According to PBEsol, WNi3 [P63/mmc] (+2.4% biaxial strain in the (11-20) plane) has a calculated VBM–CBM gap of 0.0 eV.
According to HISS, WMo2Te6 [C2/m] (+1.2% biaxial strain in the (001) plane) has a calculated VBM–CBM gap of 0.0 eV.
According to r2SCAN, Ti₅Co₆Ni [Immm] (at 4.5 GPa) has a calculated VBM–CBM gap of 0.0 eV.
At the BLYP level, Sc4CoAg3 [P4/mmm] (+3.6% uniaxial strain along [001]) shows a calculated VBM–CBM gap of 0.0 eV.
According to HSE06, CuAl₂AsSe₂ [I-4m2] has a calculated VBM–CBM gap of 1.9 eV.
At the HSE06 level, LiAlW₂O₈ [P-3m1] shows a calculated VBM–CBM gap of 6.2 eV.
According to r²SCAN0, Rb₃ReO₄ [Imm2] has a calculated VBM–CBM gap of 4.1 eV.
According to HSE12s, Ta8Re [I4/mmm] has a calculated VBM–CBM gap of 0.0 eV.